{"formula": "GePdPtSi", "sg": "P2₁/m, monoclinic", "case": "(010) face, 3.6-Å-thick slab", "xc": "PBEsol", "mean NN distance [angstrom]": 2.404, "separation of the film's two opposite outermost atomic planes [angstrom]": 2.959, "smallest interatomic separation [angstrom]": 2.364}
{"formula": "NiFe", "sg": "R-3m", "case": "(10-10) surface, 4.3 Å film", "xc": "PBEsol", "mean NN distance [angstrom]": 2.374, "separation of the film's two opposite outermost atomic planes [angstrom]": 3.297, "smallest interatomic separation [angstrom]": 2.329}
{"formula": "As₂In₃Sb", "sg": "P3m1, trigonal", "case": "(112̄0) face, 6.6-Å-thick slab", "xc": "PBEsol", "mean NN distance [angstrom]": 2.665, "separation of the film's two opposite outermost atomic planes [angstrom]": 5.237, "smallest interatomic separation [angstrom]": 2.618}
{"formula": "BiGaInSb", "sg": "R3m, rhombohedral", "case": "(112̄0) face, 6.8-Å-thick slab", "xc": "PBEsol", "mean NN distance [angstrom]": 2.739, "separation of the film's two opposite outermost atomic planes [angstrom]": 5.328, "smallest interatomic separation [angstrom]": 2.667}